{"compound": "SnSi6", "space_group": "C2/m, monoclinic", "system": "neutral hydrogen interstitial defect, 42-site supercell", "method": "r2SCAN meta-GGA", "largest displacement magnitude among host-lattice atoms [Å]": 0.281}
{"compound": "BaAu3Si", "space_group": "I4mm", "system": "neutral Au vacancy (9-fold site), 25-atom cell", "method": "r2SCAN meta-GGA", "largest displacement magnitude among host-lattice atoms [Å]": 0.394}
{"compound": "Ba2Sc2O5", "space_group": "Ima2, orthorhombic", "system": "neutral copper interstitial defect, 36-site supercell", "method": "r2SCAN meta-GGA", "largest displacement magnitude among host-lattice atoms [Å]": 0.288}
{"compound": "Ca3Cu2Mn2Sb4", "space_group": "P-3m1, trigonal", "system": "neutral antimony interstitial, 33-site supercell", "method": "DFT (PBEsol)", "largest displacement magnitude among host-lattice atoms [Å]": 2.567}
{"compound": "BaCuSi", "space_group": "P4/nmm, tetragonal", "system": "neutral hydrogen interstitial defect, 24-site supercell", "method": "r2SCAN meta-GGA", "largest displacement magnitude among host-lattice atoms [Å]": 0.144}
{"compound": "Nb8Pd", "space_group": "I4/mmm, tetragonal", "system": "neutral niobium vacancy (14-fold site), 27-site supercell", "method": "r2SCAN meta-GGA", "largest displacement magnitude among host-lattice atoms [Å]": 0.147}
{"compound": "H4MnO2Cl2", "space_group": "C2/m, monoclinic", "system": "neutral copper interstitial defect, 36-site supercell", "method": "r2SCAN meta-GGA", "remark": "not the ground state", "largest displacement magnitude among host-lattice atoms [Å]": 1.072}
{"compound": "Sr2Sb2O2S3", "space_group": "C2/m, monoclinic", "system": "neutral oxygen interstitial, 27-site supercell", "method": "HSE06 hybrid DFT", "largest displacement magnitude among host-lattice atoms [Å]": 0.591}
{"compound": "ScNiF5", "space_group": "C2/c, monoclinic", "system": "neutral helium interstitial defect, 28-site supercell", "method": "r2SCAN meta-GGA", "remark": "not the ground state", "largest displacement magnitude among host-lattice atoms [Å]": 0.189}
{"compound": "IrNi2Ge", "space_group": "P4/mmm, tetragonal", "system": "neutral hydrogen interstitial defect, 32-site supercell", "method": "r2SCAN meta-GGA", "largest displacement magnitude among host-lattice atoms [Å]": 0.036}
{"compound": "In4Ga3Te6Se", "space_group": "P-1", "system": "neutral Se interstitial, 28-atom cell", "method": "r2SCAN meta-GGA", "largest displacement magnitude among host-lattice atoms [Å]": 0.771}
{"compound": "Zr4CuC2N", "space_group": "R-3m, rhombohedral", "system": "neutral nitrogen on the carbon site, 32-site supercell", "method": "r2SCAN meta-GGA", "remark": "doubtful: the cells may differ in a second way, such as a distortion that only some of them made, so their differences needn't come from the stated change", "largest displacement magnitude among host-lattice atoms [Å]": 0.315}
{"compound": "TiRuO3", "space_group": "R-3, rhombohedral", "system": "neutral boron interstitial defect, 40-site supercell", "method": "r2SCAN meta-GGA", "largest displacement magnitude among host-lattice atoms [Å]": 1.391}
{"compound": "pyrochlore Lu2Ir2O7", "system": "neutral oxygen vacancy (next to 2 Ir), 44-site supercell", "method": "r2SCAN meta-GGA", "largest displacement magnitude among host-lattice atoms [Å]": 0.294}
{"compound": "YPd9In2", "space_group": "P4/mmm, tetragonal", "system": "neutral oxygen interstitial defect, 24-site supercell", "method": "r2SCAN meta-GGA", "largest displacement magnitude among host-lattice atoms [Å]": 0.119}
{"compound": "K4ThO4", "space_group": "C2/m, monoclinic", "system": "neutral oxygen interstitial, 27-site supercell", "method": "r2SCAN meta-GGA", "largest displacement magnitude among host-lattice atoms [Å]": 0.155}